r2SCAN + Landauer transport predicts that the hcp Ru(0001) / 7.2 N atoms per nm² / CsCl-type RuAl(110) junction (bottom-up layer order, 15:8 surface-cell ratio, up to 2% applied strain, close-packed rows parallel) (remark: this method missed its lab check on sharp joins of pure metals; an idealized interface; it has moments that may be an artifact; a lower structure may exist) has a specific resistance (resistance × area) of 1.67 fΩ m², an average reflection probability R for electrons incident from the lower Ru side of 74.3 %, a mean interface reflection probability for electrons from the upper RuAl of 68.3 % and an area-normalized Landauer conductance of 0.4282 ×10¹⁵ S/m².
LAK with a full core hole on r2SCAN geometries gives an O atom (neighbours Zn at 2.00 Å (which has 4 O), In at 2.03 Å (6 O), In at 2.09 Å (5 O); 3.78 Å from the defect) at an O vacancy (charge 0; the missing O was bonded to 3 In; nearest metals In at 1.9 Å, In at 2.1 Å, In at 2.4 Å, Ga at 3.3 Å and Ga at 3.6 Å) in a-InGaZnO4 at a low density of 4.75 g/cm³ (remark: such values missed their lab check; a learned potential made the glass) a change in oxygen K-edge X-ray absorption onset energy from that of the same atom without the defect of -0.52 eV and a shift of the intensity-weighted mean energy of the O K-edge absorption vs. the same atom with the defect absent of 0.38 eV.
rev-vdW-DF2 on r2SCAN+rVV10 geometries predicts that a single K atom on freestanding graphene with a double vacancy (remark: not checked against measurements) has a barrier to cross the sheet from its landing position of 7.14 eV.
DFT-r2SCAN gives an O atom (bonded to 4 Ga; 3.13 Å from the defect) at an O vacancy holding one H (charge -1; as H on metal; the missing O was bonded to 3 Ga; nearest metals Ga at 1.3 Å, Ga at 2.0 Å, Ga at 2.4 Å, Ga at 3.0 Å and Ga at 3.5 Å) in amorphous ternary oxide containing gallium and zinc in a mole ratio of 5 to 1 (remark: not checked against measurements; a learned potential made the glass; metals trap two of the electrons, and in HSE06 such forms are almost never as stable as charge +1; without the cell's charged background, about 0.2 eV higher per unit of positive charge; with the core hole its sign may differ) a ΔE_B(O 1s, initial state) with respect to the pristine-film O average of -0.30 eV and a ΔE_B(O 1s, initial state) with respect to the same site in the defect-free cell of -0.18 eV.
PBEsol ΔSCF on r2SCAN+rVV10 geometries predicts that a C atom (bonded to 3 H and Si; one of 2 alike) of intact adsorbed SiMe2(NMe2)2 on clean (0001) surface of ruthenium (adsorption density 0.99 nm⁻²) (remark: not checked against measurements; the hole is probably overscreened in this small cell) has a C 1s core-level shift relative to C bonded to 3 H and Si in gas-phase SiMe2(NMe2)2 after adding the work function of the adsorbate-free surface of -0.04 eV.
DFT-HSE06 gives a peroxide defect (q = +2) formed by hole self-trapping in amorphous In-Zn oxide with In:Zn = 1:3 (on atoms within a few Å of an O site at the top of the valence band, originally bonded to Zn at 1.91 Å, Zn at 1.93 Å, Zn at 1.97 Å, Zn at 2.18 Å, Fermi level at the conduction band minimum, against the perfect film) (remark: a learned potential made the glass; not checked against measurements, and a related check on crystals missed; one site in one model) a formation energy in charge state +2 of 2.28 eV.
r2SCAN+rVV10 gives the reaction 1/2 Br2(g) → Br(surface) on copper (111) surface, bare before adsorption, with 4.6 × 10¹⁴ Br atoms/cm² adsorbed (surface area of 0.66 nm² per cell) (remark: this method missed its lab check) a mean reaction energy between zero coverage and this coverage of -2.21 eV and a mean ΔE_rxn from 1.5 nm⁻² up to this coverage of -2.23 eV.
DFT-r2SCAN predicts that As on Ga's site with added H near the interface of Al2O3 on As-terminated In0.5Ga0.5As(001) (8.3 Å below the upper Al2O3/As-terminated In0.5Ga0.5As(001) interface (interface 1), in the In0.5Ga0.5As) (remark: one site in one model; the passivant doesn't stay bonded at the defect; not checked against measurements) has a binding energy (positive if bound) relative to interstitial H 9.1 Å into the In0.5Ga0.5As (Fermi level at the VBM of In0.5Ga0.5As) of 0.59 eV, a binding energy (positive if bound) relative to interstitial H 9.1 Å into the In0.5Ga0.5As (Fermi level at mid-gap of In0.5Ga0.5As) of 0.69 eV and a binding energy (positive if bound) relative to interstitial H 9.1 Å into the In0.5Ga0.5As (Fermi level at the CBM of In0.5Ga0.5As) of 0.78 eV.
harmonic transition-state theory on rev-vdW-DF2 gives the surface reaction MoCl4_ads → MoCl3_ads + Cl_ads on Mo(110) with 10.7 × 10¹⁴ cm⁻² of preadsorbed H (in-plane cell area 1.12 nm²) (remark: this method missed its lab check on clean surfaces' barriers; it may split as it lands; may be too fast, as any rise to the separated fragments isn't counted) a log10 of the forward rate constant in s⁻¹ at 200 °C of 9.9, a log10 of the forward rate constant in s⁻¹ at 300 °C of 10.4 and a log10 of the forward rate constant in s⁻¹ at 400 °C of 10.7.
PBEsol ΔSCF on r2SCAN geometries predicts that an interstitial O atom paired with C on a lattice site in Ge (at the measured lattice, charge 0, atom: C with 4 Ge at 2.05 to 2.11 Å, part of the defect) (remark: such values missed their lab check; one k-point can split like atoms by about 0.3 eV; less sure, as charge may have moved towards the hole) has a C 1s core-level shift with respect to C_Ge in the 0 charge state of -0.20 eV.
DD-RSH-CAM predicts that interstitial Pt in rhombohedral LaAlO3 [R-3c] (remark: a lower state may be missing; a further charge may be stable; a charge may not be stable; the carriers may be the host's own; this method missed its lab check) has a most positive thermodynamically stable charge state of 4 e.
r2SCAN + Boltzmann transport with a constant relaxation time predicts that fluorite-type PtSn2 [Fm-3m] (r2SCAN structure) (remark: this method missed its lab check on Hall coefficients for a constant mean free path; the mean Hall coefficient's sign depends on the scattering that is assumed) has an initial slope dρ_H/dB of the ordinary Hall resistivity at 295 K (negative if electron-like) of 0.950 ×10⁻¹⁰ m³/C.
DFT-HSE06 predicts that substitutional N on the O site in monoclinic HfO2 (on O bonded to 3 Hf at 2.08 Å on average, magnetization 0 μB per cell at charge +5 and 1 μB per cell at charge +4) (remark: it has rearranged away from the named sites; an unsure charge correction; such energies were too low in their lab check) has an E_em^vert (e⁻ capture, initial q = +5) of 3.72 eV.
HSE06 (partly with r2SCAN force constants) + T-matrix and Boltzmann transport gives substitutional Rh on the Ga site in GaN (+2 charge state, 1 × 10²⁰ defects per cm³, excluding phonon scattering by free carriers) (remark: the same calculation in r2SCAN missed its lab check on dopants that give free carriers; the defect's scattering is probably a little low; from a small supercell, whose images affect the defect strongly) a mean phonon-defect scattering rate τ⁻¹ at a frequency of 1 THz of 0.030 ns⁻¹, a mean phonon-defect scattering rate τ⁻¹ at a frequency of 1.5 THz of 0.18 ns⁻¹, a mean phonon-defect scattering rate τ⁻¹ at a frequency of 2 THz of 0.74 ns⁻¹, a mean phonon-defect scattering rate τ⁻¹ at a frequency of 3 THz of 13 ns⁻¹, a mean phonon-defect scattering rate τ⁻¹ at a frequency of 4 THz of 88 ns⁻¹ and a mean phonon-defect scattering rate τ⁻¹ at a frequency of 6 THz of 55 ns⁻¹.
r2SCAN+rVV10 gives the band of the O-H stretch of weakly hydrogen-bonded OH bonded to two Al (2 modes per cell) at the reacting site after the step O-H* + SiCl4 → O-SiCl3* + HCl on hydroxylated α-Al2O3(0001), with 15.3 bridging OH per nm² (1.4 nm² cell) (remark: such values missed their lab check in r2SCAN+rVV10; the product may have lower forms) a harmonic band position averaged over modes with intensities as weights of 3814 1/cm and a harmonic frequency with H replaced by D of 2777 1/cm.
rev-vdW-DF2//r2SCAN+rVV10 gives HfCp(NMe2)3 adsorbed on bare monoclinic ZrO2(-111) (coverage 0.75 per nm², intact) (remark: not checked against measurements) an adsorption energy, defined as E(adsorbate/surface) − E(surface) − E(free adsorbate) of -2.08 eV.
r2SCAN+rVV10 predicts that an Ru(0001) substrate with a pseudomorphic Nb coating (3 atomic layers thick) has a WF of 5.32 eV, a minimum interatomic distance between the first monolayer and substrate Ru of 2.83 Å, a mean Bader charge per first-layer atom of 0.30 e, an abs(μ_spin) per atom (Hirshfeld, top layer) of 0.00 Bohr magnetons and a top-layer ε_d relative to E_F of 0.84 eV.
harmonic transition-state theory on r2SCAN+rVV10//rev-vdW-DF2 predicts that dissociation of adsorbed CCCC into 2 adsorbed C2 on the Ni/Si-terminated NiSi(111) surface (remark: the same calculation in rev-vdW-DF2 missed its lab check on barriers; the saddle has no imaginary mode on a rigid slab) has a log10 of the forward rate constant in s⁻¹ at 200 °C of -2.6, a log10 of the forward rate constant in s⁻¹ at 300 °C of 0.3, a log10 of the forward rate constant in s⁻¹ at 400 °C of 2.3 and a 300 °C reverse rate constant per site at unit coverages, log10(k/s⁻¹) of -2.5.
r2SCAN+rVV10 gives a wurtzite AlN (11-20) slab model (space group P63mc, 5 cation layers, no substrate) (uncovered surfaces) (remark: not checked against measurements) an effective co-ordination number of cation layer 1, counting inwards from each face and averaging the two of 3.0, an effective co-ordination number of cation layer 2, counting inwards from each face and averaging the two of 4.0 and an effective co-ordination number of cation layer 3, counting inwards from each face and averaging the two of 4.0.
rev-vdW-DF2 gives an ordered monolayer of the phosphonic acid C6H7O3P (R-PO(OH)2 → RPO3H* + ½ H2, R = phenyl) on (110) face of bare tungsten (4.04 × 10¹⁴ molecules/cm², 2 per cell) (remark: this kind of calculation missed its lab check; such tilts were far too large) an average tail tilt angle from the surface normal of 5 degrees.
r2SCAN+rVV10//rev-vdW-DF2 predicts that the reaction Cu(acac)* → Cu* + acac* on Al-terminated θ-CuAl2(001) (acac: acetylacetonate) (remark: this method puts whole depositions too far uphill; the surface itself rearranges) has a ΔE of reaction with adsorbates at infinite separation of -0.40 eV.
DFT-HSE06 gives Sc/V co-substituted Pca2₁ ZrO2 (Sc on 6.25% of cation sites, V on 6.25% of cation sites) (zero pressure, one Zr28Sc2V2O64 SQS) (remark: not checked against measurements; the polar phase is strongly distorted) a unit-cell dimension a of 5.313 Å, a b-axis length of 5.034 Å and a unit-cell parameter c of 5.076 Å.
scalar-relativistic r2SCAN predicts that an isolated pair of neutral Fe and Co atoms (lowest electronic state found, positive if the Co end is positive) has an electric dipole moment μ(r = 1.2 Å) of -0.05 D, an electric dipole moment μ(r = 1.3 Å) of -0.67 D, an electric dipole moment μ(r = 1.4 Å) of -0.26 D, an electric dipole moment μ(r = 1.5 Å) of -0.26 D, an electric dipole moment μ(r = 1.6 Å) of -0.23 D and an electric dipole moment μ(r = 1.8 Å) of -0.29 D.
rev-vdW-DF2 predicts that the band of the torsion of CH3 bonded to C (mixed with the skeletal bend at Hf bonded to three N and O; skeletal bend at N bonded to two C and Hf; one mode per cell) at the reacting site after the step O-H* + Hf(NEtMe)4 → O-Hf(NEtMe)3* + HNEtMe on Si(100)-(2×1):H,OH (one of each per dimer, OH at the same end of every dimer in a row) (in-plane cell area of 1.2 nm²) (remark: not checked against measurements; the product may have lower forms) has an IR intensity per cell with the field normal to the surface of 1.1 km/mol.
ωB97X-D3(BJ) gives gaseous HfCl3(NH3) (name: amminetrichlorohafnium) a minimum center–ligand bond length r(Hf–Cl) of 2.343 Å, a maximum Hf–Cl distance (central atom to ligand) of 2.376 Å, a R_Hf–N of 2.363 Å, a narrowest Cl–Hf–Cl angle of 108 degrees, a ∠(Cl–Hf–Cl)_max of 135 degrees and a smallest Cl–Hf–N valence angle of 82 degrees.
DFT-PBEsol predicts that layered hexagonal (held flat) AlN with Zn on 6.25% of the cation sites and Mo on 2.08% of the cation sites (stress-free, one quasi-random Al44Zn3MoN48 cell) (remark: not checked against measurements) has an energy relative to the wurtzite phase of 173.5 meV per formula unit.
r2SCAN with HSE06 band edges gives interstitial Cr in α-quartz SiO2 [P3221] (remark: a lower state may be missing; less sure for a partly filled d or f shell; the host's gap may be too narrow) a (1+/0) thermodynamic transition level above the valence band edge of 5.95 eV, a (1+/0) thermodynamic transition level below the conduction band edge of 1.85 eV, a (0/2-) thermodynamic transition level above the valence band edge of 7.23 eV and a (0/2-) thermodynamic transition level below the conduction band edge of 0.56 eV.
PBEsol on r2SCAN geometries gives vacancy-assisted Co migration in MoP [P-6m2] (substituting for P, as a complex with a vacant P site) (remark: the same calculation in r2SCAN missed its lab check; an upper bound) an activation energy of diffusion at a fixed vacancy concentration of 1.82 eV.
r2SCAN+rVV10//rev-vdW-DF2 predicts that a layer of OH adsorbed on the nitrogen-terminated (10-11) face of epsilon-TaN (in-plane cell area 1.12 nm²) (remark: not checked against measurements; at best metastable in rev-vdW-DF2) has an average formation energy per adsorbate with respect to H2O and H2 gases, 11.6 adsorbates/nm² of -1.59 eV and an average formation energy per adsorbate with respect to H2O and H2 gases, 12.5 adsorbates/nm² of -1.41 eV.
a mean-field microkinetic model on rev-vdW-DF2 (worse than guessing on published processes) gives thermal ALD of Rh on Rh(111) from Rh(CH2CHCHCH2)Cp, then O3 (doses: 10 Pa for 2 s then 100 Pa for 10 s, with 5 s purges) (remark: this model missed its lab check; the precursor already loosens a ligand as it lands; the model has no sink for the precursor's carbon, so any that stays limits growth; rests on which adsorbates are assumed to crowd each other; the precursor may go on decomposing, so the real window may end far lower; the film may be impure) an onset temperature of the ALD window in a scan from 50 to 400 °C of 125 °C.
HSE06 on r2SCAN geometries predicts that an O atom (neighbours Zn at 1.91 Å (which has 3 O), Zn at 1.97 Å (4 O), Zn at 2.17 Å (4 O), In at 2.18 Å (5 O); 1.92 Å from the defect) at an O vacancy holding one H (charge 0; as H on metal; the missing O was bonded to 1 In and 2 Zn; nearest metals Zn at 1.8 Å, In at 2.2 Å, Zn at 2.5 Å, Zn at 2.8 Å and Zn at 3.0 Å) in amorphous oxide with a metal composition of In:Ga:Zn = 1:3:6 (remark: not checked against measurements; a learned potential made the glass; it may ionize in a larger cell; this form is never the stable one in HSE06) has a ¹⁷O isotropic hyperfine coupling constant of -88.0 MHz, a principal value of A(¹⁷O) with the smallest magnitude of -72.0 MHz, a ¹⁷O HFC tensor principal value of intermediate magnitude of -73.0 MHz and a ¹⁷O hyperfine tensor eigenvalue of greatest magnitude of -119 MHz.
r2SCAN+rVV10 gives SiMe3Cl adsorbed on bare RuAl(110) (coverage 1.00 per nm², reacted: split into SiC2H6 (on Ru), CH3 (on Ru) and Cl (on Al and Ru), 1 Si-C and 1 Si-Cl bonds opened) (remark: this method missed its lab check; other products may be lower) a ΔE_ads, reactive, from the gas phase (exothermic < 0) of -2.15 eV.